First-principles data

We ran PET-MAD-S 1.6 (machine-learned potential) on Tl substituting for Al in Sr3Ga2Al2 in C2/m (1 in 8) and found that its energy of substitution is -0.14 eV.
When the (110) surface of NiRuY₂ in Fm3̄m, no. 225 (film 7.1 angstroms in thickness) is calculated with HSE06, the work function Φ is 3.60 eV.